Within r2SCAN+rVV10, a neutral Al vacancy (site 3 of 3) in In3Ga2Al3As8 in Cm (48-atom cell, from the pure elements) (remark: doubtful: it includes the strain energy of another functional's geometry) is found to have a ΔEf of 3.7 eV. The neutral point defect Va_Sn in tetragonal Y₄CSn₂ in I4/mmm, #139 (35-site supercell, all Δμ = 0 relative to the elemental phases) was studied in PBEsol, where its ΔEf equals 3.6 eV. Within AM05, a neutral Te-on-Cd antisite in Mg2CdZnTe4 in R3m (32-atom cell, from the pure elements) (remark: doubtful: it includes the strain energy of another functional's geometry) is found to have a ΔEf of 2.3 eV. A neutral Ba-on-Sr antisite (next to 6 Ba and 6 Sr) in Ba2Sr7 in P-31m (27-atom cell, Ba-rich) was studied in SevenNet-l3i5+D3(BJ) (machine-learned potential), where its ΔEf equals 0.0 eV. Within r2SCAN, the neutral point defect Va_Rh (site 4 of 4) in tetragonal Ta₂MoRh₉ in P4/mmm, #123 (48-site supercell, all Δμ = 0 relative to the elemental phases) is found to have a ΔEf of 2.8 eV. Within PBEsol, a neutral Ba vacancy (next to 2 Ge, 3 I and 1 Te) in Ba4GeTeI2 in P2/m (32-atom cell, from the pure elements) (remark: doubtful) is found to have a ΔEf of 2.9 eV. Within LDA, the neutral point defect Va_Ga (4-fold site) in tetragonal CaAg₂Ga₂ in P4/nmm, #129 (30-site supercell, all Δμ = 0 relative to the elemental phases) (remark: doubtful: it includes the strain energy of another functional's geometry) is found to have a ΔEf of 1.3 eV. Within SOGGA, the neutral point defect Cu_Mg in orthorhombic Mg₂Cu₅Ga₄ in Fmmm, #69 (33-site supercell, all Δμ = 0 relative to the elemental phases) (remark: doubtful: it includes the strain energy of another functional's geometry) is found to have a ΔEf of 0.8 eV. Within SevenNet-0 (machine-learned potential), the neutral point defect Va_Zn in orthorhombic CaZn in Cmcm, #63 (24-atom supercell, Ca-rich conditions) (remark: doubtful: it relaxed to a cell whose proportions differ from the given one's by over 8%) is found to have a ΔEf of 0.1 eV. Within AM05, the neutral point defect Va_W in cubic WCr₄Al in F4̄3m, #216 (24-site supercell, all Δμ = 0 relative to the elemental phases) (remark: doubtful: it includes the strain energy of another functional's geometry) is found to have a ΔEf of 5.1 eV. Within PBEsol, a neutral Sn vacancy (4-fold site) in Sn2Ge3SiN8 in R3m (28-atom cell, from the pure elements) is found to have a ΔEf of 7.9 eV. The neutral point defect Va_Sb (site 2 of 2) in orthorhombic Al₃PAsSb in C222, #21 (72-site supercell, all Δμ = 0 relative to the elemental phases) was studied in SevenNet-l3i5 (machine-learned potential), where its ΔEf equals 2.2 eV. The neutral point defect Va_Ge (site 2 of 2) in trigonal SnGe₂Te₃ in P3m1, #156 (24-site supercell, all Δμ = 0 relative to the elemental phases) was studied in PBEsol (remark: doubtful: it includes the strain energy of another functional's geometry), where its ΔEf equals 0.6 eV. The neutral point defect Va_S (site 4 of 5) in trigonal Sn₄PtS₁₀ in P3̄m1, #164 (45-site supercell, all Δμ = 0 relative to the elemental phases) was studied in HSE06+D3(BJ) (remark: doubtful: it includes the strain energy of another functional's geometry), where its ΔEf equals 2.1 eV. Within BEEF-vdW, a neutral Ti vacancy (next to 4 Ni, 6 Si and 2 Ti) in HfTi3Ni3Si5 in Pm (24-atom cell, from the pure elements) (remark: doubtful: it includes the strain energy of another functional's geometry) is found to have a ΔEf of 2.4 eV. Within BLYP, the neutral point defect Cᵢ in tetragonal Ta₂Pt₉Al in P4/mmm, #123 (24-site supercell, all Δμ = 0 relative to the elemental phases) (remark: doubtful: it includes the strain energy of another functional's geometry) is found to have a ΔEf of 3.2 eV. The neutral point defect Va_Mn in monoclinic BaMg₂MnSe₄ in P2₁/m, #11 (32-site supercell, all Δμ = 0 relative to the elemental phases) was studied in r2SCAN (remark: doubtful: it includes the strain energy of another functional's geometry), where its ΔEf equals 2.4 eV. Within SOGGA, the neutral point defect In_Cu (site 1 of 4) in trigonal Cu₈In₃Sn in P3m1, #156 (36-site supercell, all Δμ = 0 relative to the elemental phases) (remark: doubtful: it includes the strain energy of another functional's geometry) is found to have a ΔEf of 0.6 eV. Within OFR2, the neutral point defect Va_Pt in tetragonal ScPtPdZn in I4̄m2, #119 (32-site supercell, all Δμ = 0 relative to the elemental phases) (remark: doubtful: it includes the strain energy of another functional's geometry) is found to have a ΔEf of 2.5 eV. Within HSE06, the neutral point defect Sc_Zn in cubic Sc₂RhZn in Fm3̄m, #225 (32-site supercell, all Δμ = 0 relative to the elemental phases) (remark: doubtful: it includes the strain energy of another functional's geometry) is found to have a ΔEf of 1.7 eV. Within SCAN, a neutral H interstitial in Ir3PtAl4 in P4/mmm (32-atom cell, from the pure elements) (remark: doubtful: it includes the strain energy of another functional's geometry) is found to have a ΔEf of 1.4 eV. The neutral point defect Va_Ag in tetragonal Ag₂Cu₃ in P4₂/m, #84 (30-atom supercell, Ag-rich conditions) was studied in PBEsol, where its ΔEf equals 1.1 eV. Within r2SCAN, the neutral point defect Ta_Co in hexagonal TaCo in P6₃/mmc, #194 (36-atom supercell, Co-rich conditions) is found to have a ΔEf of 1.0 eV. The neutral point defect Al_Ga (site 2 of 4) in triclinic Ga₂AlPSb₂ in P1, #1 (36-site supercell, all Δμ = 0 relative to the elemental phases) was studied in PBEsol, where its ΔEf equals -0.2 eV.